{"formula": "bare (111)-oriented platinum surface", "case": "Al atom (in C4H10AlO; bonded to O and C, and to 2 Pt of the surface) of the adsorbed product of the step AlMe2(OiPr) → AlMe(OiPr)* + Me*, coverage 0.94 × 10¹⁴ cm⁻²", "xc": "r2SCAN+rVV10", "remark": "the program warned about the relaxation's electronic state; the product may have lower forms", "d_Al-O [Å]": 1.79, "d_Al-C [Å]": 1.95, "minimum Al–Pt bond distance to the substrate [Å]": 2.46, "d_max(Al–Pt_surf) [Å]": 2.47, "vertical position with respect to the top non-H surface atom prior to adsorption [Å]": 2.0}